{"compound": "K9(CN2)4(N3)", "space_group": "P1", "method": "r2SCAN meta-GGA", "calculated bandgap energy [eV]": 3.26}
{"compound": "AlMn₂RbO₆", "space_group": "P2/m", "method": "HSE06 hybrid DFT", "calculated bandgap energy [eV]": 3.73}
{"compound": "YSr₂KSe₄", "space_group": "Cmmm", "method": "r²SCAN+rVV10", "calculated bandgap energy [eV]": 2.37}
{"compound": "AuCsTe", "space_group": "Pmma", "method": "DD-r²SCANH with spin-orbit coupling", "calculated bandgap energy [eV]": 2.28}